Relaxed structures from a DFT study of interstitial H near the interface of HfO2/SiO2 on Si0.75Ge0.25(001) strained to Si

They can include metastable forms and reference structures, such as a clean host or a free molecule. Learned potentials proposed many of the starting structures, and made any amorphous part.

A periodic cell (Ge22H5Hf33O130Si100, charge -1), relaxed in r2SCAN:
290
Lattice="10.8885 0 0 0 10.8885 0 1.0626 -0.3853 38.1647" pbc="T T T"
O 2.855 2.779 0.063
O 8.325 8.147 0.109
Si 4.06 3.878 0.223
Si 9.488 9.285 0.199
Si 1.609 1.763 0.332
Si 2.011 7.074 0.298
Si 4.083 9.402 0.272
Si 7.218 6.996 0.402
Si 7.515 1.816 0.491
Si 9.158 3.585 0.481
Ge 2.846 0.071 1.537
Si 0.258 8.157 1.498
Si 8.53 0.066 1.635
Si 5.691 2.792 1.605
Si 3.084 5.523 1.637
Ge 5.603 8.201 1.624
Ge 8.323 5.406 1.726
Ge 0.083 2.775 1.763
Si 4.31 1.392 2.935
Ge 1.574 4.229 2.998
Si 9.824 6.807 2.959
Si 1.537 9.54 2.966
Ge 7.035 9.63 2.969
Si 6.935 4.109 3.127
Si 4.351 6.826 3.104
Si 9.783 1.311 3.171
Ge 8.419 8.176 4.346
Si 5.63 0.061 4.372
Si 8.363 2.732 4.423
Ge 2.951 2.755 4.355
Si 0.219 5.528 4.434
Si 2.928 8.219 4.365
Si 0.277 -0.025 4.463
Si 5.67 5.493 4.501
Si 1.606 1.386 5.798
Si 6.994 1.389 5.751
Si 4.283 4.128 5.775
Si 9.751 4.114 5.777
Si 7.055 6.847 5.818
Si 1.584 6.876 5.753
Si 9.76 9.54 5.766
Si 4.301 9.569 5.766
Ge 8.378 0.023 7.129
Ge 5.632 2.744 7.14
Si 2.982 0.065 7.164
Si 0.231 2.752 7.155
Ge 2.933 5.505 7.15
Si 8.422 5.49 7.166
Si 5.672 8.212 7.16
Ge 11.086 8.173 7.166
Si 9.758 1.387 8.522
Si 1.576 4.125 8.533
Ge 7.018 4.139 8.546
Si 4.333 6.841 8.547
Ge 1.584 9.592 8.542
Si 7.027 9.555 8.549
Si 4.31 1.4 8.579
Si 9.735 6.822 8.587
Si 11.055 0.025 9.919
Si 5.711 0.053 9.912
Ge 8.383 2.711 9.948
Si 2.973 2.822 9.904
Si 5.649 5.489 9.948
Si 11.122 5.47 9.914
Si 8.373 8.205 9.937
Ge 2.973 8.201 9.954
Si 1.575 1.424 11.138
Si 9.75 4.132 11.251
Si 1.56 6.824 11.313
Si 7.005 6.853 11.288
Si 4.394 9.595 11.268
Si 7.018 1.35 11.39
Si 4.33 4.138 11.373
Si 9.705 9.561 11.357
Ge 2.992 0.139 12.508
Ge 11.081 2.691 12.556
Ge 8.393 5.483 12.646
Si 2.981 5.577 12.693
Ge 5.677 8.221 12.73
Si 11.096 8.191 12.689
Si 8.34 -0.022 12.814
Si 5.713 2.754 12.759
Ge 1.596 4.106 13.897
Si 1.657 9.623 13.854
Si 9.779 1.34 14.065
Si 4.324 1.37 14.079
Si 7.06 4.146 14.106
Si 9.731 6.853 14.087
Si 4.242 6.949 14.158
Ge 7.028 9.5 14.359
H 4.58 4.396 15.03
Si 2.692 2.547 15.244
Si 10.929 5.226 15.236
Si 0.571 0.213 15.272
Si 8.723 3.003 15.3
Si 3.253 8.784 15.33
Si 5.614 5.536 15.396
Si 5.051 10.428 15.39
Si 8.119 7.703 15.616
O 1.606 1.399 15.714
O 9.85 4.101 15.827
O 6.943 6.627 15.783
H 0.798 5.841 16.349
O 8.129 2.255 16.639
O 3.056 3.28 16.646
O 11.185 10.286 16.683
H 5.293 -0.033 16.8
O 2.443 8.65 16.801
O 5.12 5.525 16.998
O 8.783 7.979 17.12
Si 1.239 9.362 17.642
O 6.43 3.547 18.126
Si 7.822 2.726 18.15
Si 2.584 3.364 18.174
O 10.026 5.889 18.181
O 1.05 3.943 18.279
Si 5.279 4.678 18.322
Si 9.732 7.473 18.333
O 11.144 8.265 18.325
O 9.195 3.453 18.68
O 2.672 1.883 18.804
Si 10.481 4.465 18.814
O 1.919 10.233 18.839
O 3.801 4.208 18.869
O 7.461 1.467 19.09
O 5.918 5.57 19.526
Si 2.031 0.717 19.688
O 8.984 7.714 19.797
O 11.417 1.24 20.059
O 6.643 10.059 20.145
Si 7.502 0.544 20.397
O 10.7 4.713 20.396
O 9.086 0.236 20.648
Si 6.365 5.154 21.012
O 2.876 0.519 21.055
Si 10.364 1.006 21.23
O 7.812 4.505 21.298
Si 9.184 7.963 21.385
Hf 5.992 8.766 21.453
O 5.274 4.11 21.647
O 6.36 6.626 21.728
O 7.02 1.223 21.781
O 3.244 5.727 21.845
O 10.353 8.925 21.757
Hf 9.706 4.441 21.997
O 10.023 2.392 22.084
O 4.144 8.204 22.081
O 7.84 8.544 22.213
O 2.819 3.116 22.345
O 9.312 6.56 22.259
O 1.542 7.669 22.323
Si 3.869 4.329 22.371
O 11.027 0.254 22.512
Si 3.004 7.154 22.547
O 5.402 10.235 22.731
Hf 3.112 1.002 22.948
O 11.278 4.797 23.325
Hf 0.679 9.206 23.289
Hf 7.57 6.607 23.507
O 2.571 9.924 23.466
Hf 6.559 0.834 23.67
O 4.875 1.923 23.737
O 1.569 1.786 23.915
O 3.822 4.561 24.033
O 6.456 4.977 24.004
Hf 10.416 1.512 24.126
O 8.846 4.844 24.139
O 8.389 1.954 24.165
O 3.333 7.17 24.223
O 5.871 7.584 24.242
Hf 1.824 3.801 24.346
Hf 4.437 9.159 24.281
O 11.452 7.804 24.83
Hf 10.417 6.012 24.904
O 10.617 10.573 24.905
O 8.719 7.436 24.962
O 6.204 10.132 25.047
O 3.697 0.315 25.226
Hf 7.49 3.579 25.183
Hf 5.025 5.893 25.159
O 10.979 3.048 25.431
O 1.364 5.455 25.645
O 6.561 1.651 25.699
Hf 4.524 2.174 25.869
O 2.698 2.984 26.074
O 5.574 3.984 26.115
Hf 2.145 7.294 26.176
O 3.702 8.75 26.191
O 6.687 6.248 26.502
O 3.746 6 26.683
O 8.585 9.748 26.69
O 9.775 5.975 26.781
Hf 6.803 -0.261 26.907
Hf 8.283 7.565 26.949
O 1.438 0.749 27.018
O 1.269 9.096 27.034
Hf 10.507 10.392 26.955
O 7.983 3.733 27.076
Hf 3.008 10.452 27.061
O 9.908 1.425 27.199
Hf 0.927 2.69 27.324
O 4.676 0.876 27.514
O 6.471 8.803 27.716
Hf 6.497 4.893 28.065
O 1.933 6.884 28.24
O 9.961 7.929 28.184
O 7.249 1.114 28.349
O 10.376 3.889 28.367
Hf 8.863 2.471 28.539
O 2.224 3.774 28.487
O 4.888 3.659 28.642
Hf 3.369 5.452 28.663
O 8.012 6.15 28.722
Hf 9.944 5.833 28.913
O 5.213 6.374 29.018
O 2.762 9.698 29.028
O 10.608 10.313 29.042
Hf 0.824 8.491 29.14
Hf 5.583 1.858 29.365
O 0.914 1.847 29.513
Hf 5.751 8.315 29.548
O 7.288 3.445 29.568
O 5.396 10.471 29.827
O 3.713 1.487 30.058
O 11.056 6.917 30.276
O 9.266 1.858 30.436
Hf 2.346 2.952 30.363
O 2.888 5.095 30.549
O 7.372 8.197 30.522
Hf 10.889 0.47 30.748
Hf 3.589 10.343 30.682
O 9.528 4.645 30.896
O 4.389 8.452 31.048
O 0.915 9.341 31.049
O 5.84 2.481 31.398
Hf 7.918 3.222 31.556
O 1.937 0.835 31.765
O 1.043 3.664 31.818
Si 10.565 4.482 32.115
Si 7.701 8.387 32.092
O 3.492 3.36 32.232
O 7.062 4.911 32.224
Hf 11.155 7.848 32.302
O 9.87 0.073 32.44
O 2.381 7.191 32.42
O 9.161 7.824 32.356
O 7.452 9.933 32.473
Hf 2.501 5.163 32.624
Si 4.823 2.581 32.674
O 7.794 1.685 32.788
O 11.223 5.792 32.782
O 6.488 7.572 32.904
O 3.202 9.818 32.862
O 4.253 1.097 33.044
Si 8.397 0.227 33.085
O 4.714 5.924 33.098
Hf 4.043 7.931 33.118
Si 2.74 0.456 33.153
O 9.739 3.567 33.212
Si 6.364 5.919 33.242
O 5.437 3.304 34.001
O 11.189 8.711 34.084
O 1.916 0.765 34.469
O 2.43 5.176 34.584
O 8.251 0.047 34.707
O 7.18 5.824 34.651
Si 9.967 3.42 34.876
O 3.406 7.59 34.972
O 11.498 2.871 35.199
O 8.775 2.491 35.409
O 9.629 4.902 35.409
O 9.252 7.459 35.384
O 3.479 2.535 35.469
Si 5.107 2.788 35.532
Si 10.75 8.13 35.519
Si 1.948 1.953 35.586
Si 8.482 6.051 35.612
Si 2.429 6.43 35.605
Si 7.794 1.224 35.718
O 6.182 1.551 35.664
O 11.809 6.96 35.872
O 5.448 3.791 36.772
O 10.818 9.209 36.759
O 1.858 1.269 37.048
O 2.841 5.863 37.071
O 7.871 5.981 37.111
O 8.123 0.763 37.218
H 5.792 9.586 37.223
H 10.714 3.628 37.322
O 4.032 7.916 37.957

A periodic cell (Ge22H5Hf33O130Si100, charge -1), relaxed in r2SCAN:
290
Lattice="10.8885 0 0 0 10.8885 0 1.0626 -0.3853 38.1647" pbc="T T T"
O 2.84 2.771 0.056
O 8.307 8.141 0.102
Si 4.045 3.868 0.222
Si 9.473 9.277 0.198
Si 1.594 1.754 0.329
Si 1.995 7.064 0.297
Si 4.063 9.394 0.273
Si 7.202 6.988 0.399
Si 7.499 1.808 0.491
Si 9.139 3.578 0.481
Ge 2.825 0.063 1.537
Si 0.239 8.147 1.496
Si 8.512 0.057 1.633
Si 5.672 2.782 1.605
Si 3.066 5.512 1.636
Ge 5.585 8.191 1.623
Ge 8.301 5.399 1.727
Ge 0.066 2.765 1.759
Si 4.289 1.385 2.935
Ge 1.554 4.22 2.997
Si 9.803 6.8 2.958
Si 1.514 9.532 2.966
Ge 7.016 9.622 2.968
Si 6.911 4.102 3.128
Si 4.331 6.816 3.103
Si 9.763 1.304 3.168
Ge 8.399 8.171 4.347
Si 5.609 0.054 4.369
Ge 2.93 2.745 4.357
Si 8.341 2.724 4.42
Si 0.196 5.52 4.43
Si 2.906 8.208 4.362
Si 0.254 -0.033 4.465
Si 5.645 5.484 4.507
Si 6.969 1.384 5.749
Si 1.58 1.38 5.8
Si 4.257 4.117 5.782
Si 9.726 4.11 5.773
Si 7.033 6.841 5.817
Si 1.558 6.869 5.75
Si 9.738 9.533 5.773
Si 4.277 9.56 5.758
Ge 8.351 0.021 7.13
Ge 5.614 2.737 7.147
Ge 2.892 5.489 7.149
Si 2.959 0.052 7.157
Si 0.199 2.748 7.153
Si 8.399 5.486 7.165
Si 5.649 8.209 7.154
Ge 11.069 8.166 7.172
Si 9.726 1.39 8.524
Si 1.532 4.119 8.545
Si 4.301 6.831 8.524
Si 7.001 9.553 8.549
Si 4.28 1.387 8.572
Ge 7.006 4.134 8.555
Si 9.716 6.811 8.589
Ge 1.561 9.594 8.551
Si 5.682 0.05 9.914
Si 11.037 0.048 9.918
Si 2.92 2.785 9.891
Si 11.068 5.45 9.945
Si 5.61 5.487 9.928
Ge 2.958 8.184 9.944
Si 8.357 8.203 9.927
Ge 8.387 2.731 9.975
Si 1.487 1.474 11.176
Si 4.275 4.121 11.327
Si 9.776 4.077 11.345
Si 1.538 6.815 11.303
Si 6.968 6.854 11.259
Si 4.376 9.576 11.268
Si 9.683 9.581 11.336
Si 6.994 1.362 11.382
Ge 2.921 0.112 12.447
Ge 8.31 5.464 12.625
Si 5.632 2.749 12.731
Ge 0.391 2.874 12.743
Si 2.995 5.587 12.659
Ge 5.709 8.236 12.74
Si 11.082 8.207 12.653
Si 8.348 0.028 12.797
Si 1.633 9.619 13.858
Si 4.235 1.339 14.008
Si 9.802 1.398 13.986
Si 9.676 6.874 13.989
Si 6.966 4.116 14.122
Si 4.262 6.956 14.146
Ge 7.043 9.581 14.348
Ge 1.976 4.57 14.505
Si 0.507 0.214 15.258
Si 2.678 2.494 15.301
Si 8.697 2.982 15.277
Si 10.812 5.334 15.278
Si 3.26 8.796 15.32
Si 5.846 5.778 15.412
Si 5.032 10.463 15.362
H 2.808 5.498 15.54
Si 8.247 7.852 15.595
O 1.504 1.435 15.709
O 9.767 4.143 15.781
O 7.066 6.764 15.881
H 11.29 6.105 16.44
O 8.151 2.221 16.63
O 11.179 10.27 16.678
H 5.251 0.033 16.767
O 3.252 2.965 16.755
O 5.176 5.364 16.849
O 2.47 8.667 16.797
O 8.93 8.029 17.098
Si 1.272 9.388 17.639
Si 7.889 2.698 18.146
O 6.493 3.521 18.146
Si 2.649 3.343 18.198
O 1.119 3.969 18.178
Si 5.342 4.652 18.27
O 10.046 5.903 18.304
Si 9.804 7.503 18.36
O 11.223 8.284 18.38
O 9.271 3.433 18.633
O 3.846 4.274 18.81
Si 10.554 4.445 18.806
O 1.977 10.306 18.786
O 2.686 1.983 19.046
O 7.535 1.45 19.099
O 5.97 5.594 19.444
Si 2.025 0.715 19.749
O 8.997 7.785 19.784
O 11.38 1.172 20.07
O 6.622 10.067 20.149
Si 7.495 0.54 20.415
O 10.802 4.592 20.395
O 9.06 0.192 20.721
Si 6.397 5.164 20.945
O 2.835 0.437 21.12
O 7.843 4.507 21.229
Si 10.348 0.974 21.264
Si 9.194 7.977 21.379
Hf 5.996 8.763 21.459
O 5.292 4.133 21.583
O 6.384 6.626 21.68
O 6.989 1.239 21.78
O 3.247 5.713 21.837
O 10.374 8.915 21.773
Hf 9.734 4.427 21.97
O 10.017 2.374 22.099
O 4.153 8.189 22.074
O 9.319 6.547 22.211
O 7.85 8.545 22.215
O 2.864 3.09 22.337
Si 3.898 4.319 22.348
O 1.551 7.655 22.333
O 11.024 0.239 22.545
Si 3.014 7.139 22.545
O 5.398 10.232 22.739
Hf 3.131 0.982 22.985
O 11.297 4.784 23.309
Hf 0.692 9.192 23.309
Hf 7.589 6.591 23.479
O 2.583 9.897 23.505
Hf 6.567 0.824 23.677
O 4.898 1.926 23.755
O 1.579 1.782 23.914
O 3.85 4.555 24.01
O 6.475 4.966 23.982
Hf 10.425 1.504 24.146
O 8.864 4.826 24.111
O 8.397 1.934 24.168
O 3.351 7.156 24.222
O 5.889 7.569 24.213
Hf 1.85 3.795 24.331
Hf 4.452 9.141 24.286
O 11.459 7.785 24.84
Hf 10.433 5.987 24.9
O 8.733 7.41 24.943
O 10.634 10.561 24.919
Hf 5.044 5.882 25.145
O 6.215 10.117 25.051
O 3.709 0.317 25.227
Hf 7.506 3.569 25.171
O 10.994 3.055 25.428
O 1.386 5.443 25.634
O 6.578 1.637 25.709
Hf 4.544 2.168 25.886
O 2.716 2.979 26.064
O 5.595 3.979 26.098
Hf 2.162 7.281 26.174
O 3.72 8.739 26.194
O 6.702 6.239 26.49
O 3.766 5.986 26.674
O 8.598 9.732 26.684
O 9.787 5.958 26.774
Hf 8.299 7.551 26.936
Hf 6.816 10.614 26.91
O 1.452 0.743 27.019
O 1.285 9.087 27.034
Hf 10.517 10.378 26.961
O 8 3.723 27.065
Hf 3.019 10.441 27.061
O 9.92 1.416 27.188
Hf 0.941 2.683 27.317
O 4.693 0.855 27.517
O 6.485 8.788 27.715
Hf 6.512 4.882 28.051
O 1.951 6.871 28.236
O 9.979 7.917 28.172
O 7.266 1.099 28.352
O 10.39 3.88 28.363
Hf 8.877 2.46 28.535
O 2.24 3.759 28.481
O 4.905 3.636 28.614
Hf 3.384 5.436 28.655
O 8.025 6.142 28.71
Hf 9.956 5.822 28.91
O 5.227 6.355 29.013
O 2.773 9.69 29.028
O 10.616 10.301 29.045
Hf 0.838 8.479 29.14
Hf 5.597 1.845 29.364
O 0.921 1.836 29.51
Hf 5.762 8.299 29.545
O 7.3 3.436 29.56
O 5.411 10.459 29.828
O 3.725 1.478 30.053
O 11.068 6.906 30.271
O 9.277 1.851 30.432
Hf 2.353 2.938 30.361
O 2.903 5.08 30.541
O 7.381 8.181 30.519
Hf 10.898 0.46 30.749
Hf 3.605 10.334 30.681
O 9.535 4.64 30.888
O 4.397 8.44 31.043
O 0.922 9.33 31.049
O 5.845 2.48 31.393
Hf 7.926 3.215 31.551
O 1.946 0.827 31.759
O 1.048 3.657 31.81
Si 10.57 4.475 32.11
Si 7.707 8.375 32.089
O 3.494 3.348 32.23
O 7.067 4.903 32.217
Hf 11.161 7.84 32.302
O 9.876 0.066 32.438
O 2.387 7.182 32.414
O 9.167 7.811 32.352
O 7.459 9.921 32.466
Hf 2.507 5.153 32.619
Si 4.829 2.573 32.671
O 7.797 1.674 32.777
O 11.228 5.783 32.778
O 6.493 7.562 32.901
O 3.21 9.809 32.857
O 4.262 1.086 33.036
Si 8.4 0.217 33.08
Si 2.747 0.448 33.149
O 4.718 5.913 33.09
Hf 4.048 7.921 33.116
O 9.74 3.56 33.203
Si 6.368 5.908 33.237
O 5.438 3.298 33.998
O 11.188 8.705 34.082
O 1.919 0.756 34.461
O 2.433 5.167 34.578
O 7.179 5.812 34.647
O 8.248 0.039 34.701
Si 9.966 3.411 34.87
O 3.408 7.579 34.967
O 11.496 2.862 35.19
O 8.771 2.483 35.398
O 9.628 4.893 35.402
O 9.25 7.449 35.377
O 3.476 2.526 35.461
Si 5.104 2.781 35.53
Si 10.747 8.121 35.517
Si 1.946 1.943 35.58
Si 8.481 6.041 35.609
Si 2.428 6.42 35.601
Si 7.79 1.216 35.712
O 6.178 1.542 35.657
O 11.807 6.951 35.862
O 5.44 3.781 36.77
O 10.811 9.198 36.757
O 1.85 1.259 37.04
O 2.833 5.853 37.068
O 7.865 5.971 37.105
O 8.117 0.758 37.212
H 5.772 9.58 37.225
H 10.691 3.618 37.32
O 4.012 7.909 37.955

A periodic cell (Ge22H5Hf33O130Si100, net moment 1 μB), relaxed in r2SCAN:
290
Lattice="10.8885 0 0 0 10.8885 0 1.0626 -0.3853 38.1647" pbc="T T T"
O 2.841 2.75 0.077
O 8.31 8.12 0.127
Si 4.046 3.849 0.225
Si 9.473 9.257 0.204
Si 1.591 1.736 0.326
Si 1.994 7.042 0.294
Si 4.068 9.373 0.276
Si 7.202 6.967 0.402
Si 7.5 1.786 0.485
Si 9.141 3.555 0.483
Ge 2.823 0.04 1.534
Si 0.24 8.12 1.497
Si 8.509 0.035 1.634
Si 5.674 2.755 1.603
Si 3.064 5.489 1.637
Ge 5.584 8.165 1.627
Ge 8.299 5.372 1.729
Ge 0.063 2.736 1.763
Si 4.291 1.355 2.931
Ge 1.554 4.192 2.994
Si 9.805 6.77 2.956
Si 1.517 9.503 2.963
Ge 7.017 9.595 2.966
Si 6.913 4.069 3.126
Si 4.331 6.787 3.105
Si 9.763 1.274 3.171
Ge 8.398 8.137 4.341
Si 5.607 0.021 4.366
Ge 2.929 2.714 4.35
Si 8.34 2.692 4.421
Si 0.197 5.486 4.429
Si 2.905 8.179 4.361
Si 5.645 5.447 4.502
Si 0.254 10.82 4.462
Si 6.97 1.345 5.746
Si 1.56 6.834 5.749
Si 1.586 1.342 5.793
Si 4.254 4.083 5.777
Si 9.73 4.072 5.771
Si 7.038 6.799 5.809
Si 4.28 9.524 5.757
Si 9.737 9.496 5.768
Ge 8.35 -0.021 7.127
Si 0.206 2.706 7.146
Ge 5.605 2.693 7.137
Si 5.65 8.159 7.143
Si 2.959 0.013 7.155
Si 8.404 5.445 7.161
Ge 2.9 5.46 7.151
Ge 11.061 8.124 7.167
Si 9.736 1.343 8.514
Si 1.537 4.08 8.533
Ge 6.996 4.091 8.532
Si 4.31 6.796 8.535
Ge 1.565 9.541 8.537
Si 7.002 9.493 8.534
Si 4.286 1.34 8.573
Si 9.714 6.771 8.592
Si 5.68 -0.028 9.9
Si 11.031 -0.025 9.905
Ge 8.358 2.667 9.938
Si 2.937 2.764 9.882
Si 5.625 5.441 9.93
Si 11.091 5.42 9.938
Si 8.347 8.156 9.933
Ge 2.958 8.149 9.952
Si 1.544 1.375 11.125
Si 7.013 1.256 11.346
Si 4.314 4.067 11.33
Si 9.698 4.087 11.275
Si 1.564 6.77 11.32
Si 6.966 6.806 11.281
Si 4.36 9.541 11.29
Si 9.693 9.505 11.344
Ge 2.949 0.099 12.511
Ge 11.046 2.631 12.546
Si 5.671 2.634 12.672
Si 2.976 5.475 12.686
Ge 8.332 5.464 12.672
Si 11.098 8.152 12.673
Si 8.34 -0.073 12.804
Ge 5.669 8.17 12.751
Ge 1.554 4.042 13.884
Si 1.596 9.614 13.868
Si 7.035 3.968 14.019
Si 4.297 1.324 14.071
Si 9.761 1.291 14.076
Si 9.747 6.819 14.069
Si 4.155 6.942 14.16
Ge 7.023 9.476 14.363
H 6.005 4.662 14.838
Si 2.658 2.504 15.241
Si 10.908 5.179 15.228
Si 0.541 0.186 15.314
Si 8.702 2.931 15.321
Si 3.211 8.8 15.324
Si 5.037 10.392 15.389
Si 8.288 7.799 15.636
O 1.594 1.365 15.748
O 9.803 4.071 15.794
O 7.171 6.613 15.928
Si 5.537 6.712 15.982
H 0.787 5.789 16.333
O 3.071 3.32 16.589
O 8.124 2.202 16.669
O 11.184 10.262 16.725
H 5.271 -0.073 16.8
O 2.458 8.657 16.814
O 4.983 5.705 17.109
O 8.922 8.096 17.127
Si 1.275 9.371 17.688
O 6.426 3.656 17.945
Si 7.789 2.783 18.142
Si 2.577 3.374 18.131
O 1.043 3.956 18.235
O 10.043 5.921 18.155
Si 5.269 4.715 18.345
Si 9.796 7.507 18.371
O 11.226 8.259 18.4
O 9.171 3.51 18.64
O 2.669 1.891 18.739
O 3.801 4.203 18.837
Si 10.479 4.492 18.803
O 1.964 10.261 18.854
O 7.345 1.613 19.152
O 5.949 5.555 19.542
Si 2.059 0.755 19.696
O 8.997 7.736 19.794
O 0.559 1.278 20.063
O 6.644 10.124 20.149
Si 7.489 0.617 20.411
O 10.705 4.732 20.376
O 9.091 0.334 20.564
O 2.921 0.584 21.049
Si 6.388 5.182 21.049
Si 10.367 1.056 21.218
O 7.832 4.529 21.307
Si 9.197 8.002 21.387
Hf 6.002 8.829 21.474
O 5.286 4.142 21.66
O 6.384 6.671 21.718
O 10.376 8.964 21.721
O 7.052 1.252 21.823
O 3.265 5.765 21.837
Hf 9.73 4.482 22.009
O 10.033 2.438 22.075
O 4.156 8.242 22.055
O 7.86 8.595 22.211
O 9.324 6.601 22.255
O 1.555 7.704 22.311
O 2.836 3.153 22.352
Si 3.88 4.37 22.384
O 10.994 0.283 22.502
Si 3.019 7.195 22.538
O 5.394 10.289 22.745
Hf 3.141 1.041 22.961
O 11.298 4.835 23.321
Hf 0.686 9.239 23.28
Hf 7.585 6.655 23.516
O 2.574 9.963 23.452
Hf 6.572 0.866 23.708
O 4.892 1.969 23.761
O 1.575 1.809 23.899
O 3.827 4.61 24.037
O 6.471 5.024 23.995
Hf 10.423 1.539 24.128
O 8.862 4.88 24.132
O 8.401 1.992 24.175
O 3.347 7.217 24.214
O 5.882 7.63 24.23
Hf 4.437 9.202 24.295
Hf 1.835 3.827 24.351
O 11.466 7.833 24.819
Hf 10.429 6.043 24.912
O 10.629 10.598 24.9
O 8.736 7.47 24.968
O 6.215 10.158 25.059
O 3.709 0.34 25.222
Hf 7.501 3.618 25.183
Hf 5.039 5.934 25.158
O 10.992 3.078 25.426
O 1.376 5.484 25.646
O 6.577 1.68 25.718
Hf 4.539 2.205 25.894
O 2.709 3.007 26.069
O 5.584 4.018 26.099
Hf 2.155 7.322 26.176
O 3.713 8.778 26.197
O 6.701 6.271 26.496
O 3.757 6.031 26.678
O 8.595 9.772 26.696
O 9.786 5.997 26.784
Hf 6.809 -0.246 26.927
O 1.447 0.773 27.012
Hf 8.292 7.59 26.96
O 1.274 9.117 27.034
Hf 10.516 10.419 26.954
O 7.993 3.758 27.076
Hf 3.013 10.475 27.07
O 9.916 1.452 27.195
Hf 0.93 2.712 27.325
O 4.688 0.884 27.518
O 6.487 8.812 27.722
Hf 6.504 4.912 28.062
O 1.941 6.905 28.238
O 9.964 7.945 28.195
O 7.261 1.129 28.359
O 10.383 3.909 28.369
Hf 8.87 2.491 28.543
O 2.234 3.788 28.483
O 4.898 3.659 28.614
Hf 3.37 5.469 28.657
O 8.016 6.168 28.721
Hf 9.947 5.849 28.921
O 5.217 6.381 29.015
O 2.763 9.719 29.031
O 10.615 10.332 29.037
Hf 0.827 8.508 29.143
Hf 5.592 1.875 29.369
O 0.917 1.863 29.508
O 7.291 3.463 29.569
Hf 5.756 8.321 29.552
O 5.404 10.477 29.823
O 3.722 1.5 30.056
O 11.065 6.929 30.279
O 9.272 1.876 30.438
Hf 2.35 2.962 30.361
O 2.9 5.104 30.543
O 7.373 8.192 30.527
Hf 10.893 0.484 30.747
Hf 3.601 10.356 30.683
O 9.528 4.66 30.898
O 4.393 8.461 31.05
O 0.909 9.354 31.051
O 5.843 2.495 31.4
Hf 7.921 3.234 31.558
O 1.939 0.848 31.76
O 1.045 3.679 31.811
Si 10.566 4.494 32.116
Si 7.7 8.393 32.096
O 3.491 3.369 32.231
O 7.061 4.92 32.226
Hf 11.153 7.859 32.303
O 9.871 0.082 32.435
O 2.381 7.203 32.421
O 9.16 7.832 32.364
O 7.45 9.942 32.462
Hf 2.502 5.174 32.617
Si 4.822 2.59 32.673
O 7.794 1.693 32.788
O 11.222 5.803 32.785
O 6.487 7.581 32.912
O 3.201 9.826 32.86
O 4.252 1.104 33.04
Si 8.396 0.233 33.076
Si 2.738 0.464 33.148
O 4.711 5.932 33.094
Hf 4.041 7.94 33.121
O 9.742 3.572 33.21
Si 6.36 5.927 33.242
O 5.431 3.308 34.005
O 11.186 8.71 34.094
O 1.91 0.767 34.463
O 2.427 5.17 34.578
O 8.25 0.043 34.698
O 7.171 5.823 34.655
Si 9.964 3.417 34.873
O 3.403 7.585 34.977
O 11.493 2.871 35.207
O 8.774 2.486 35.411
O 9.623 4.895 35.415
O 9.246 7.451 35.395
O 3.474 2.528 35.479
Si 5.102 2.78 35.53
Si 10.745 8.119 35.522
Si 1.942 1.949 35.583
Si 8.475 6.042 35.611
Si 2.425 6.421 35.599
Si 7.791 1.217 35.708
O 6.179 1.545 35.661
O 11.807 6.953 35.879
O 5.438 3.772 36.783
O 10.806 9.191 36.772
O 1.845 1.256 37.044
O 2.832 5.839 37.066
O 7.859 5.962 37.111
O 8.114 0.746 37.209
H 5.784 9.557 37.232
H 10.704 3.605 37.331
O 4.015 7.889 37.968
